[DFT-HSE06] β-gallium oxide (No. 12), C substitutional on O adjacent to a N substitutional on O: binding energy (positive if they attract) (Fermi level at mid-gap) = 2.51 eV, binding energy (positive if they attract) (Fermi level at the conduction band's bottom) = 1.14 eV, binding energy (positive if they attract) (between neutral defects) = 1.92 eV
[r²SCAN with HSE06 band edges] strontium gallium tantalate (Sr2GaTaO6) (No. 87), vacant Sr site (remark: further charges may be stable): emission width at 300 K (electron capture at charge -1) = 0.70 eV
[r²SCAN+rVV10] chalcopyrite silver indium telluride(001), half a layer of Te termination above AgIn: surface energy = 0.60 J/m²
[DFT-r2SCAN] Sr2Cu3O5 (Cmmm), (100) surface, ending in Sr2Cu3O5 over Sr2Cu3O5, from the bulk band edges: ionization potential = 4.41 eV
[r²SCAN with HSE06 band edges] CaAl2O4 (P21/c), Mg on Al's site, site 4e at 0.3 0.1 0.89, in the growth that favours it most: formation energy with Fermi level in mid gap = 1.01 eV
[DFT-r2SCAN] LiCaMgSiN3 (C2/m), (11-2) surface, ending in Li over MgSiN, from the bulk band edges: ionization potential = 3.37 eV
[r²SCAN with HSE06 band edges] monoclinic Cu2SiS3, Ni substitutional on Cu, site 4a at 0 0.25 0.5: zero phonon line (hole capture at charge -1) = 1.67 eV, relaxation energy (hole capture at charge -1) = 0.19 eV, mean phonon energy (hole capture at charge -1) = 38 meV, lower bound on the Huang Rhys factor (hole capture at charge -1) = 5.0, classical barrier to nonradiative capture (hole capture at charge -1) = 2.94 eV, emission peak if radiative (hole capture at charge -1) = 1.48 eV
[r²SCAN with HSE06 band edges] antiperovskite Na3OCl, vacant Cl site: transition level above valence band (+1/0) = 2.83 eV, transition level below conduction band (+1/0) = 0.75 eV, transition level above valence band (0/-1) = 3.46 eV, transition level below conduction band (0/-1) = 0.12 eV
[r²SCAN+rVV10] C6H3Li2N3O7(10-1) (No. 4), H (out of LiH) termination above H (out of NH), CO (out of LiCO2N), CH, half a layer of O, LiON (out of LiCO2N), C, O, N (out of NH), CON, Li (out of LiH) and O: outer atoms move out from slab middle (H) = -0.28 Å
[DFT-r2SCAN] zircon-type europium arsenate(100), O termination above EuAsO2: filled surface states above valence top = 0.25 eV, tensile surface stress averaged over directions = 0.8 N/m
[DFT-HSE06] zinc-blende gallium antimonide, Be substitutional on Ga adjacent to a vacant Sb site (remark: shallow levels aren't counted): highest stable charge = 2 e
[r²SCAN with HSE06 band edges] lithium ditungstate (Li2W2O7) (No. 2), Nb substitutional on W, site 2i at 0.19 0.95 0.84: transition level above valence band (+2/+1) = 0.79 eV, transition level below conduction band (+2/+1) = 4.32 eV, transition level above valence band (0/-1) = 1.64 eV, transition level below conduction band (0/-1) = 3.48 eV